Calculated properties

| compound | method | remark | added surface stress [N/m] |
|---|---|---|---|
| mixed 1:1:1 Cl:F:H monolayer on Si(111) (full coverage, ε = +3%) | Our DFT code (LDA) | counted from the hydrogen-terminated face | -0.0269 |
| CN on the C face of 3C-SiC(111) at −2.3% strain | PBEsol | counted from the hydrogen-terminated face | -2.84 |
| ⅓ F + ⅓ NC + ⅓ P on Si(111) at +3% strain | Our DFT code (LDA) | counted from the hydrogen-terminated face | 1.44 |
| phosphorus on the Ge(111) surface strained by +0.5% | VASP (PBE) | counted from the hydrogen-terminated face | 4.35 |
| mixed F/H-terminated (111) diamond (F:H = 2:1) | Our DFT code (LDA) | counted from the hydrogen-terminated face | -0.685 |